Simulation summary

We ran HSEsol on RhAg5 (P4/mmm) and found that its calculated bandgap energy is 0.00 eV.
We ran rev-vdW-DF2 on TiHf₃N₄ (P4/mmm, No. 123) and found that its calculated bandgap energy is 0.00 eV.